Crystal, Space group, Case, Theory, Remark, Result
ZrO2 (polar orthorhombic Pca2₁) doped with Sc on 6.25% of the cation sublattice and charge-balanced by vacancies on 1.56% of O sites, -, "(001) film at +3% biaxial strain, one quasi-random Zr30Sc2O63 cell, uniform polarization reversal with oxygen crossing the cation planes, through Pbcm", r²SCAN, the same calculation in r2SCAN+rVV10 missed its lab check; real films switch at far lower fields, intrinsic coercive field from the path's steepest slope (forward) 15.6 MV/cm; intrinsic coercive field from the path's steepest slope (backward) 15.3 MV/cm
"MoF5 + 5/6 B2H6 → Mo + 5/3 BF3 + 5/2 H2 (solid Mo, all other species gaseous)", -, -, RPBE//rev-vdW-DF2, "this method missed its lab check, putting depositions too far uphill", electronic reaction energy -4.04 eV; reaction free energy with each gas at 1 bar (200 °C) -5.40 eV; reaction free energy with each gas at 1 bar (300 °C) -5.63 eV; reaction free energy with each gas at 1 bar (400 °C) -5.87 eV
Al-substituted m-phase ZrO2 (P21/c) with an Al cation fraction of 18.8% and a compensating O-vacancy fraction of 4.69%, -, "stress-free, one quasi-random Zr26Al6O61 cell", r²SCAN, not checked against measurements; the polar phase is strongly distorted, energy relative to the polar Pca21 phase -76.8 meV per formula unit
bare wurtzite ZnO(10-10), -, "ligand transfer O* + SF4 → O-SF3* + F*, which hands F to a top Zn atom (originally bonded to 3 O), 1.34 nm² cell", transition-state theory on rev-vdW-DF2//r²SCAN+rVV10, not checked against measurements, "log10 of the rate constant of crossing the barrier in s⁻¹ (from the adsorbed state, 150 °C) 11.6; log10 of the rate constant of crossing the barrier in s⁻¹ (from the adsorbed state, 250 °C) 11.8; log10 of the rate constant of crossing the barrier in s⁻¹ (from the adsorbed state, 350 °C) 11.9"
[Ti(C4H3O5)(OH)(H2O)2] dissolved in water, -, "distorted octahedral, singlet, ligand bound by 1 alcohol O and 2 carboxyl O; ligand, in any protonation state: L-malate", B3LYP-D4/C-PCM with no outer waters, -, O-H bond length of the most positive H 0.971 Å; zero-point energy 363.9 kJ/mol; coordination number of Ti 6
appearance of Br⁺ from gaseous AsOBr under electron impact (co-products: AsO + 2 e⁻), -, -, B2GP-PLYP-D3(BJ)//ωB97X-D3(BJ), not checked against measurements, thermochemical threshold energy at 0 K 14.48 eV
wurtzite BeO, -, "P_Be, charge +3, no free-carrier scattering, 1e20 defects/cm³, averaged over directions", HSE06 (partly with r²SCAN force constants) + T-matrix and Boltzmann transport, "the same calculation in r2SCAN missed its lab check on dopants that give free carriers; the defect's scattering is probably a little low; from a small supercell, whose images affect the defect strongly; the force constants are rough", reduction of the lattice thermal conductivity at 300 K 61 %; added thermal resistivity at 300 K 4.1 m K/kW
cubic MgO, #225, "in tension along [111], other stresses relaxed", r²SCAN, -, "transverse strain (along [1-10], at 15% tensile strain) -0.8 %"